DFT results

| compound | symmetry | functional | bulk modulus [GPa] |
|---|---|---|---|
| KInSiGeO6 | C2, #5 | MACE-MPA-0 (machine-learned potential) | 89 |